[r2SCAN+rVV10 shifted to the HSE06 gap] CdNa2TeS (P3m1): refractive index at 589 nm (across c) = 2.61, refractive index at 589 nm (along c) = 2.49